Calculated properties

At the r2SCAN+rVV10 level, C20H30Br2Th (Fmm2) shows an enthalpy of formation of -0.23 eV/atom. According to DFT (r2SCAN), ordered Ta0.5Nb0.5C (R3m, No. 160) has a principal EFG component Vzz at the Ta site of -10.3 ×10²¹ V/m², an EFG asymmetry parameter η at the Ta site of 0.00, a magnitude of the Ta quadrupole coupling constant of 791 MHz, a highest nuclear quadrupole resonance frequency of tantalum of 169 MHz, a principal EFG component Vzz at the Nb site of -4.80 ×10²¹ V/m² and an EFG asymmetry parameter η at the Nb site of 0.00. At the DFT (r2SCAN) level, Pd8Sr2P (Amm2, No. 38) shows a number of electrons in occupied 4d states per Pd atom of 9.4, an occupied Pd 4d band center relative to the Fermi level of -2.67 eV, a number of electrons in occupied 3p states per P atom of 3.6 and an occupied P 3p band center relative to the Fermi level of -4.61 eV. According to DFT (r2SCAN), InS2H (Pmn21, No. 31) has an enthalpy of formation of -0.53 eV/atom. According to r2SCAN+rVV10, OsAg2Br6 (R-3, No. 148) has an average QTAIM charge of Ag of 0.53 e, an average QTAIM charge of Os of 1.10 e and an average QTAIM charge of Br of -0.36 e. According to hybrid DFT (HSE06), Li3MnP2O8 (C2/c, No. 15) has a calculated Eg of 3.60 eV. According to DFT (r2SCAN), CaNiPdSi2 (I-4m2) has a N(EF) of 0.53 per eV per atom. According to DFT (r2SCAN), PdRh4Fe5 (P4/mmm, No. 123) has an unscreened Drude plasma frequency ħω_p of 5.21 eV, a minimum unscreened plasma energy over polarizations of 4.91 eV, an absorptance averaged over the solar spectrum in the opaque limit of 41 %, a visible light transmission (VLT) through a 10 nm film of 16 %, a spectral width of the hyperbolic regime of 0.00 eV and an interband ε2 averaged over 800–2500 nm of 24.